First-principles data

crystal  symmetry  theory  result
Sr₂AuO₂F  R3̄m, #166  DFT (r2SCAN)  hole eff. mass (ab plane) 7.2 m0
Ba3In2TeO9  P-3m1  DFT (r2SCAN)  average electron effective mass 0.22 m0